isolated Cu adatom on Co(0001) with 25% Zr in the top layer by RPBE (remark: the added element's arrangement is assumed) → nearest-neighbor Co distance at the saddle point of the minimum-barrier hop 2.30 Å, vertical distance above the clean surface's outermost atom at the saddle of the minimum-barrier hop 1.57 Å, atoms-in-molecules (AIM) charge at the saddle point of the minimum-barrier hop -0.31 e, magnitude of the Hirshfeld atomic spin population N↑ − N↓ of the adatom at the easiest hop's saddle point 0.02 Bohr magnetons